Computed values

Crystal & Space group & Case & Theory & Remark & Result & observed \\
\hline
Ti5Si2Sb & I4/mcm & N(i) & r²SCAN & - & binding energy of one added N atom 2.87 eV; volume that one added N atom takes up 4.4 Å³; change of the cell's net moment with one N atom added 0.00 μB & - \\
LaAlSi2 & P-3m1 & - & r²SCAN & - & formation energy -0.56 eV/atom & - \\
BaAgScTe3 & Cmcm & - & r2SCANh & - & magnetic moment 0.00 μB/atom & - \\
EuZnGe (11-24) surface & P63/mmc & - & r2SCAN+rVV10 & - & work function 3.57 eV & - \\
SrCdO2 & R-3m & - & r2SCAN+rVV10 & - & bulk modulus 120 GPa & - \\
ZnAlAsSe & Pmn21 & - & r²SCAN & - & shear modulus 37 GPa; Young's modulus 94 GPa & - \\
Ba8Ta7ReO16N8 (100) surface & P4mm & - & r²SCAN & - & surface energy 1.28 J/m2 & - \\
ordered ZnSe0.875S0.125 & F-43m & Ge(S) & r2SCAN, against HSE06's band edges & - & defect's donor level, below the conduction-band bottom 1.73 eV & - \\
Hf3Zr2Ge3 (110) surface & Cmcm & - & r²SCAN & - & surface energy 2.06 J/m2 & - \\
Y5Pt2 & C2/c & (20-1) surface & r²SCAN & - & work function 3.27 eV & - \\
Sc2IrO6 (11-20) surface & P321 & - & r²SCAN & may be polar & surface energy 1.35 J/m2 & - \\
L12 MnNi3 & Pm-3m & - & OFR2 & - & largest atomic moment 3.24 μB; magnetisation 1.35 T; size of the spin polarisation at Fermi level 10 %; lead of parallel spins over the best other order 67 meV per magnetic atom & ordered moment = 3.2 μB (for Mn, ordered alloy), saturation magnetisation = 1 T (L1_2) \\
Mg3MoO6 & R-3 & - & r²SCAN & - & calculated band gap 2.80 eV & - \\
WMn3Ni12 & P4/mmm & - & r²SCAN & the magnetic order is undecided & magnetic moment 0.00 μB/atom & - \\
Ag2BeSiTe4 & I-4 & - & HSE & - & calculated band gap 1.70 eV & - \\
YIn3S6 & P21/m & - & HSE & - & calculated least direct gap 2.19 eV; calculated band gap with spin-orbit coupling 1.99 eV & - \\
tetradymite-type Bi2Te2Se & R-3m & - & r2SCAN+rVV10 & - & density 7.52 g/cm³; energy above competing phases -12 meV/atom; cohesive energy 2.88 eV/atom & density = 8.08 g/cm³ (kawazulite, calculated from X-ray cell) \\
In2Ge2O7 & Fd-3m & - & HSE & - & formation energy -1.66 eV/atom & - \\
Ta3AlB8 & P6/mmm & face: (1 0 4) & a learned potential, on slabs that it relaxed and DFT didn't & - & mean surface energy of the equilibrium shape, from slabs that a learned potential relaxed and DFT didn't 1.97 J/m²; share of the equilibrium shape on its main form of face, from slabs that a learned potential relaxed and DFT didn't 62 %; flatness of the equilibrium shape, from slabs that a learned potential relaxed and DFT didn't 1.9; elongation of the equilibrium shape, from slabs that a learned potential relaxed and DFT didn't 1; sphericity of the equilibrium shape, from slabs that a learned potential relaxed and DFT didn't 0.87; share of the equilibrium shape on {104}, from slabs that a learned potential relaxed and DFT didn't 62 % & - \\
SrLaMgTaO6 & Pc & - & r²SCAN & - & share of the equilibrium shape on its main form of face 21 % & - \\
Ag2HgSiS4 & I-42m & - & r²SCAN & - & energy of the cheapest swap of two unlike atoms 0.19 eV & - \\
Sr32ScV7N32 & P1 & - & r²SCAN & - & formation energy -1.10 eV/atom & - \\
La7YNb24O72 & Cm & - & r²SCAN & - & calculated band gap 2.37 eV & - \\
LuAl3C3 & P63/mmc & - & r2SCAN+rVV10 & - & magnetic moment 0.00 μB/atom & - \\
ordered In0.5Ga0.5Te0.5Se0.5 & P-6m2 & - & HSE & - & calculated least direct gap 1.08 eV; calculated band gap with spin-orbit coupling 0.96 eV & - \\
L21 Co2MnAl (110) surface & - & - & RPBE & - & adsorption energy of H by RPBE -0.76 eV & - \\
Th3P4-type Zr3N4 & - & H(i) & r²SCAN & in a cell of 28 atoms & volume that one added H atom takes up 7.8 Å³ & - \\
BiSc16In15O48 & R3 & - & r2SCANh & - & calculated band gap with spin-orbit coupling 3.60 eV; density 5.81 g/cm³; energy above competing phases 44 meV/atom & - \\
Zn2Mn3O8 & P63mc & - & r²SCAN & - & largest atomic moment 2.49 μB; magnetisation 0.80 T; lead of parallel spins over the best other order 0.6 meV per magnetic atom & - \\
Mo2NiP (11-2) surface & P21/m & non-spin-polarized & r²SCAN & - & surface energy 1.70 J/m2 & - \\
Li2BaGeO4 (001) surface & I-42m & - & r2SCAN+rVV10 & - & surface energy 0.93 J/m2 & - \\
Sr2H2Te & P-3m1 & - & HSE & - & volume 25.4 Å³/atom & - \\